{"formula": "Y3Co2Ga", "sg": "P4/mmm", "case": "-2.25% biaxial strain in the (001) plane", "xc": "PBEsol+DMFT", "maximum long-time d-shell magnetic moment in the paramagnetic phase [μB]": 0.544, "maximum equal-time d-shell moment [μB]": 1.511, "quasiparticle mass enhancement factor m*/mb": 2.027}
{"formula": "FeTe₅", "sg": "No. 12", "xc": "PBEsol+DMFT", "maximum long-time d-shell magnetic moment in the paramagnetic phase [μB]": 2.144, "maximum equal-time d-shell moment [μB]": 2.380}
{"formula": "VCrNbC3", "sg": "C2", "xc": "PBEsol+DMFT", "maximum long-time d-shell magnetic moment in the paramagnetic phase [μB]": 0.882, "maximum equal-time d-shell moment [μB]": 2.079, "quasiparticle mass enhancement factor m*/mb": 1.618}
{"formula": "NaRhS₂", "sg": "No. 166", "xc": "PBEsol+DMFT", "maximum long-time d-shell magnetic moment in the paramagnetic phase [μB]": 0.000, "maximum equal-time d-shell moment [μB]": 1.159}
{"formula": "MoAs", "sg": "No. 187", "case": "at the lattice parameters of MoP", "xc": "PBEsol+DMFT", "maximum long-time d-shell magnetic moment in the paramagnetic phase [μB]": 0.082, "maximum equal-time d-shell moment [μB]": 1.721, "quasiparticle mass enhancement factor m*/mb": 1.108}
{"formula": "NbIrCuAl", "sg": "No. 216", "xc": "PBEsol+DMFT", "maximum long-time d-shell magnetic moment in the paramagnetic phase [μB]": 0.004, "maximum equal-time d-shell moment [μB]": 1.706, "quasiparticle mass enhancement factor m*/mb": 1.066}
{"formula": "RhPt", "sg": "No. 221", "xc": "PBEsol+DMFT", "maximum long-time d-shell magnetic moment in the paramagnetic phase [μB]": 0.204, "maximum equal-time d-shell moment [μB]": 1.286, "quasiparticle mass enhancement factor m*/mb": 1.200}
{"formula": "Hf2VSi2Ge", "sg": "Cmmm", "xc": "PBEsol+DMFT", "maximum long-time d-shell magnetic moment in the paramagnetic phase [μB]": 0.541, "maximum equal-time d-shell moment [μB]": 1.901, "quasiparticle mass enhancement factor m*/mb": 1.244}
{"formula": "La₂PdNiSb₂", "sg": "No. 187", "xc": "PBEsol+DMFT", "maximum long-time d-shell magnetic moment in the paramagnetic phase [μB]": 0.045, "maximum equal-time d-shell moment [μB]": 0.966, "quasiparticle mass enhancement factor m*/mb": 1.055}
{"formula": "La₂Co₄AsP₃", "sg": "No. 38", "xc": "PBEsol+DMFT", "maximum long-time d-shell magnetic moment in the paramagnetic phase [μB]": 0.384, "maximum equal-time d-shell moment [μB]": 1.416, "quasiparticle mass enhancement factor m*/mb": 1.623}
{"formula": "Cr3Si-type Mo₃Al", "xc": "PBEsol+DMFT", "maximum long-time d-shell magnetic moment in the paramagnetic phase [μB]": 0.049, "maximum equal-time d-shell moment [μB]": 1.755, "quasiparticle mass enhancement factor m*/mb": 1.103}
{"formula": "VO₂(R)", "xc": "PBEsol+DMFT", "maximum long-time d-shell magnetic moment in the paramagnetic phase [μB]": 0.646, "maximum equal-time d-shell moment [μB]": 1.572, "quasiparticle mass enhancement factor m*/mb": 2.024}
{"formula": "MnGa", "sg": "No. 198", "case": "P = 10 GPa", "xc": "PBEsol+DMFT", "maximum long-time d-shell magnetic moment in the paramagnetic phase [μB]": 2.439, "maximum equal-time d-shell moment [μB]": 2.931}
{"formula": "HfTaNbC3", "sg": "P3m1", "xc": "PBEsol+DMFT", "maximum long-time d-shell magnetic moment in the paramagnetic phase [μB]": 0.051, "maximum equal-time d-shell moment [μB]": 1.655, "quasiparticle mass enhancement factor m*/mb": 1.023}
{"formula": "Mn₆InGaC₂", "sg": "No. 225", "case": "uniaxially strained by +1% along [001]", "xc": "PBEsol+DMFT", "maximum long-time d-shell magnetic moment in the paramagnetic phase [μB]": 2.735, "maximum equal-time d-shell moment [μB]": 3.121}
{"formula": "LaCo₂Sn₂B", "sg": "No. 123", "xc": "PBEsol+DMFT", "maximum long-time d-shell magnetic moment in the paramagnetic phase [μB]": 0.384, "maximum equal-time d-shell moment [μB]": 1.418, "quasiparticle mass enhancement factor m*/mb": 1.490}
{"formula": "Mn₃Ga", "sg": "No. 225", "xc": "PBEsol+DMFT", "remark": "not the ground state", "maximum long-time d-shell magnetic moment in the paramagnetic phase [μB]": 3.512, "maximum equal-time d-shell moment [μB]": 3.685}
{"formula": "V₂Zn₅Pt", "sg": "No. 21", "xc": "PBEsol+DMFT", "maximum long-time d-shell magnetic moment in the paramagnetic phase [μB]": 2.309, "maximum equal-time d-shell moment [μB]": 2.903}
{"formula": "Mn₂C", "sg": "No. 140", "xc": "PBEsol+DMFT", "maximum long-time d-shell magnetic moment in the paramagnetic phase [μB]": 1.033, "maximum equal-time d-shell moment [μB]": 2.263, "quasiparticle mass enhancement factor m*/mb": 2.303}
{"formula": "Y6Co4NiPd", "sg": "I4/mmm", "xc": "PBEsol+DMFT", "maximum long-time d-shell magnetic moment in the paramagnetic phase [μB]": 0.548, "maximum equal-time d-shell moment [μB]": 1.520, "quasiparticle mass enhancement factor m*/mb": 1.993}
{"formula": "Y₂Ni₂Te", "sg": "No. 187", "case": "(0001) plane strained biaxially by -2%", "xc": "PBEsol+DMFT", "maximum long-time d-shell magnetic moment in the paramagnetic phase [μB]": 0.110, "maximum equal-time d-shell moment [μB]": 1.012, "quasiparticle mass enhancement factor m*/mb": 1.231}
{"formula": "FeGaAl", "sg": "I4mm", "xc": "PBEsol+DMFT", "maximum long-time d-shell magnetic moment in the paramagnetic phase [μB]": 0.186, "maximum equal-time d-shell moment [μB]": 1.656, "quasiparticle mass enhancement factor m*/mb": 1.468}
{"formula": "ScTi₂N₃", "sg": "No. 164", "case": "at the lattice parameters of ScHf₂N₃", "xc": "PBEsol+DMFT", "maximum long-time d-shell magnetic moment in the paramagnetic phase [μB]": 0.111, "maximum equal-time d-shell moment [μB]": 1.410, "quasiparticle mass enhancement factor m*/mb": 1.215}
{"formula": "Ti₂PdN", "sg": "No. 194", "xc": "PBEsol+DMFT", "maximum long-time d-shell magnetic moment in the paramagnetic phase [μB]": 0.124, "maximum equal-time d-shell moment [μB]": 1.543, "quasiparticle mass enhancement factor m*/mb": 1.160}